Computed values

NbMn₃Rh₄ intermetallic [P4/mmm, no. 123] was studied in r²SCAN, where its ε_2^inter(0.5 eV) equals 38, its ε_2^inter(0.75 eV) equals 33, its ε_2^inter(1 eV) equals 39, its ε_2^inter(1.25 eV) equals 44, its ε_2^inter(1.5 eV) equals 45 and its ε_2^inter(2 eV) equals 26.
Within r²SCAN, CaPd12B4 [Im-3] is found to have an ε_2^inter(0.5 eV) of 76, an ε_2^inter(0.75 eV) of 37, an ε_2^inter(1 eV) of 25, an ε_2^inter(1.25 eV) of 23, an ε_2^inter(1.5 eV) of 24 and an ε_2^inter(2 eV) of 21.
Within r²SCAN, PdBe12 [I4/mmm] is found to have an ε_2^inter(3 eV) of 23 and an ε_2^inter(5 eV) of 8.7.
calcium copper germanide (CaCu₉Ge₄) [I4/mcm, no. 140] was studied in r²SCAN, where its ε_2^inter(3 eV) equals 12 and its ε_2^inter(5 eV) equals 6.9.
Within r²SCAN, zirconium telluride (Zr₅Te₄) [I4/m, no. 87] is found to have an ε_2^inter(0.5 eV) of 55, an ε_2^inter(0.75 eV) of 38, an ε_2^inter(1 eV) of 27, an ε_2^inter(1.25 eV) of 23, an ε_2^inter(1.5 eV) of 19 and an ε_2^inter(2 eV) of 12.
Within r²SCAN, molybdenum ruthenium silicide (Mo₂RuSi) [Immm, no. 71] is found to have an ε_2^inter(0.5 eV) of 22, an ε_2^inter(0.75 eV) of 19, an ε_2^inter(1 eV) of 22, an ε_2^inter(1.25 eV) of 19, an ε_2^inter(1.5 eV) of 22 and an ε_2^inter(2 eV) of 30.
magnesium hafnium phosphide (MgHfP₂) [R3̄m, no. 166] was studied in r²SCAN, where its ε_2^inter(0.5 eV) equals 0.73, its ε_2^inter(0.75 eV) equals 0.26, its ε_2^inter(1 eV) equals 0.17, its ε_2^inter(1.25 eV) equals 1.6, its ε_2^inter(1.5 eV) equals 16 and its ε_2^inter(2 eV) equals 25.
Within r²SCAN, NbFeAl₂ intermetallic [P4/mmm, no. 123] is found to have an ε_2^inter(3 eV) of 17 and an ε_2^inter(5 eV) of 8.0.
Within r²SCAN, BaCa₂MgCu intermetallic [P4/mmm, no. 123] is found to have an ε_2^inter(3 eV) of 5.4 and an ε_2^inter(5 eV) of 3.3.
Within r²SCAN, Hf₄SiC₂ [Cmcm, no. 63] is found to have an ε_2^inter(0.5 eV) of 43, an ε_2^inter(0.75 eV) of 23, an ε_2^inter(1 eV) of 23, an ε_2^inter(1.25 eV) of 23, an ε_2^inter(1.5 eV) of 17 and an ε_2^inter(2 eV) of 12.
Within r²SCAN, lanthanum copper germanide (La₂CuGe₃) [P6̄m2, no. 187] is found to have an ε_2^inter(0.5 eV) of 29, an ε_2^inter(0.75 eV) of 28, an ε_2^inter(1 eV) of 27, an ε_2^inter(1.25 eV) of 27, an ε_2^inter(1.5 eV) of 22 and an ε_2^inter(2 eV) of 23.
Within r²SCAN, LaNiBN [P4/nmm, no. 129] is found to have an ε_2^inter(0.5 eV) of 29, an ε_2^inter(0.75 eV) of 36, an ε_2^inter(1 eV) of 15, an ε_2^inter(1.25 eV) of 6.4, an ε_2^inter(1.5 eV) of 3.8 and an ε_2^inter(2 eV) of 7.8.
Within r²SCAN, Y₃NiIr intermetallic [C2/m, no. 12] is found to have an ε_2^inter(3 eV) of 12 and an ε_2^inter(5 eV) of 6.9.
Within r²SCAN, Mg₂Pt₃Cu₂ intermetallic [Cmmm, no. 65] is found to have an ε_2^inter(0.5 eV) of 59, an ε_2^inter(0.75 eV) of 39, an ε_2^inter(1 eV) of 29, an ε_2^inter(1.25 eV) of 22, an ε_2^inter(1.5 eV) of 21 and an ε_2^inter(2 eV) of 18.
Within r²SCAN, calcium copper gold nitride (Ca₄CuAuN₂) [Amm2, no. 38] is found to have an ε_2^inter(3 eV) of 6.4 and an ε_2^inter(5 eV) of 3.3.
Hf3ZnN [Cmcm] was studied in r²SCAN, where its ε_2^inter(3 eV) equals 10 and its ε_2^inter(5 eV) equals 7.3.
Within r²SCAN, magnesium palladium silicide (Mg₂Pd₂Si₃) [C2/m, no. 12] is found to have an ε_2^inter(0.5 eV) of 24, an ε_2^inter(0.75 eV) of 32, an ε_2^inter(1 eV) of 34, an ε_2^inter(1.25 eV) of 23, an ε_2^inter(1.5 eV) of 20 and an ε_2^inter(2 eV) of 18.
Within r²SCAN, magnesium vanadium boride (MgVB₄) [P6/mmm, no. 191] is found to have an ε_2^inter(0.5 eV) of 41, an ε_2^inter(0.75 eV) of 20, an ε_2^inter(1 eV) of 17, an ε_2^inter(1.25 eV) of 19, an ε_2^inter(1.5 eV) of 21 and an ε_2^inter(2 eV) of 12.
ZrRh₂Au intermetallic [P4/mmm, no. 123] was studied in r²SCAN, where its ε_2^inter(0.5 eV) equals 21, its ε_2^inter(0.75 eV) equals 27, its ε_2^inter(1 eV) equals 20, its ε_2^inter(1.25 eV) equals 17, its ε_2^inter(1.5 eV) equals 15 and its ε_2^inter(2 eV) equals 33.
BaZn2In [R3m] was studied in r²SCAN, where its ε_2^inter(3 eV) equals 12 and its ε_2^inter(5 eV) equals 4.4.
Within r²SCAN, Rh₃Ir₂Zn intermetallic [P4/mmm, no. 123] is found to have an ε_2^inter(3 eV) of 16 and an ε_2^inter(5 eV) of 5.5.
Within r²SCAN, LaMgNi₂ intermetallic [P6₃/mmc, no. 194] is found to have an ε_2^inter(3 eV) of 11 and an ε_2^inter(5 eV) of 5.6.
lead selenide (PbSe₂) [I4/mcm, no. 140] was studied in r²SCAN+rVV10, where its ε_2^inter(0.5 eV) equals 1.7, its ε_2^inter(0.75 eV) equals 3.6, its ε_2^inter(1 eV) equals 5.2, its ε_2^inter(1.25 eV) equals 6.5, its ε_2^inter(1.5 eV) equals 6.3 and its ε_2^inter(2 eV) equals 7.8.
tantalum cobalt germanide (TaCoGe) [Pnma, no. 62] was studied in r²SCAN, where its ε_2^inter(0.5 eV) equals 37, its ε_2^inter(0.75 eV) equals 39, its ε_2^inter(1 eV) equals 39, its ε_2^inter(1.25 eV) equals 44, its ε_2^inter(1.5 eV) equals 29 and its ε_2^inter(2 eV) equals 24.